DFT results

Crystal, Space group, Case, Functional, Remark, VBM depth below vacuum [eV], observed
SnSiO4, No. 65, "(010) slab, 12.9 Å film", HSE06 hybrid DFT, -, 8.4, -
As2Sb2S3Te3, No. 12, "(010) slab, 8.0 Å film", GGA-PBE, -, 5.1, -
hexagonal ZnTe, No. 186, "(10-10) slab, 3.7 Å film", GGA-PBEsol, -, 5.4, ZnTe (phase not stated): ionisation energy = 5.76 eV (photothreshold)
Ga2S2Se, No. 44, "(100) slab, 3.7 Å film", GGA-PBE, -, 6.1, -
BaCeO2F2, No. 160, "(11-20) slab, 4.1 Å film", PBE+U, -, 5.1, -
LiOH, No. 129, "isolated sheet, 3 layers", rev-vdW-DF2, -, 5.1, -
GaPO4, I-4, "(100) surface, 4.9 Å film", GGA-PBEsol, -, 8.2, -
Pt2SSe3, No. 6, "isolated sheet, 2 layers", rev-vdW-DF2, doubtful, 5.5, -
InSb-I, -, "(110) slab, 9.4 Å film", GGA-PBE, -, 4.6, "ionisation energy = 4.77 eV (single crystal, (110) face, 300 K, p-type, 5e14 cm-3, photoelectric emission)"
TiSiC2, No. 156, "(11-20) slab, 8.1 Å film", r2SCAN meta-GGA, -, 4.4, -
NaCdSb, No. 62, "(010) slab, 11.8 Å film", GGA-PBEsol, -, 3.9, -
wurtzite GaN, P63mc, "(10-10) surface, 11.0 Å film", DFT-LDA, -, 6.0, GaN (P63mc): ionisation energy = 7.5 eV (p-type; sum of electron affinity and band gap)